Calculated properties

r²SCAN+rVV10 run on bare molybdenum(110), reaction MoO2Cl2 → MoO2Cl* + Cl* at a full inhibitor layer of CF3COOH (bound by CF3COOH → C2OF3* + O* + ½ H2; 3.9 per nm²), 1.54 nm² of surface per supercell (remark: not checked against measurements) finished: reaction energy before product desorption, relative to the separated reactants = -0.77 eV